Within LAK on r2SCAN geometries, an O atom (neighbours Ga at 1.83 Å (which has 4 O), In at 2.03 Å (4 O), In at 2.14 Å (6 O); 4.2 Å from the defect) at an O vacancy holding one H (charge 0; as H on metal; the missing O was bonded to 1 In and 2 Zn; nearest metals Zn at 1.7 Å, Zn at 2.0 Å, In at 2.3 Å, Zn at 3.0 Å and Zn at 3.1 Å) in amorphous In-Ga-Zn oxide (In:Ga:Zn = 1:1:2) (remark: a learned potential made the glass; this form is never the stable one in HSE06) is found to have a net s spin on the atom (in its PAW sphere) of 0.004 electrons and a net p spin on the atom (in its PAW sphere) of 0.058 electrons.